Simulation summary

## ilmenite-type VCuO3 in R-3
r2SCAN+rVV10 results
shear modulus: 44 GPa
Young's modulus: 122 GPa

## Cu2SnS3 in Cc
r2SCAN+rVV10 results
shear modulus: 29 GPa
Young's modulus: 77 GPa

## IrRu3 in P63/mmc
r2SCAN results
shear modulus: 199 GPa
Young's modulus: 503 GPa

## Ag3NSeO3 in R3c
r2SCAN+rVV10 results
shear modulus: 11 GPa
Young's modulus: 31 GPa

## chalcopyrite lithium indium telluride in I-42d
r2SCAN results
shear modulus: 12 GPa
Young's modulus: 31 GPa

## FeMn5 in Cmmm
r2SCAN results
shear modulus: 57 GPa
Young's modulus: 139 GPa

## Hf6N5 in C2/m
r2SCAN results
shear modulus: 142 GPa
Young's modulus: 359 GPa

## Ga2MgGeN4 in I-42m
r2SCAN results
shear modulus: 101 GPa
Young's modulus: 254 GPa

## Al5ZnCu4 in P-3m1
r2SCAN results
shear modulus: 65 GPa
Young's modulus: 164 GPa

## Ac5SiSe4 in I4/m
r2SCAN+rVV10 results
shear modulus: 34 GPa
Young's modulus: 87 GPa

## InTl3S2 in C2/m
r2SCAN+rVV10 results
shear modulus: 9 GPa
Young's modulus: 24 GPa

## ordered Sr0.75Ca0.25O in Cmmm
r2SCAN results
shear modulus: 63 GPa
Young's modulus: 156 GPa

## Cu2CoO5 in C2/c
r2SCAN results
shear modulus: 90 GPa
Young's modulus: 232 GPa

## Ga3PtCa in I4mm
r2SCAN+rVV10 results
shear modulus: 30 GPa
Young's modulus: 80 GPa

## AlAuTeS in Cc
r2SCAN+rVV10 results
shear modulus: 16 GPa
Young's modulus: 41 GPa

## Bi3BaK2O9 in P-3m1
r2SCAN results
shear modulus: 80 GPa
Young's modulus: 197 GPa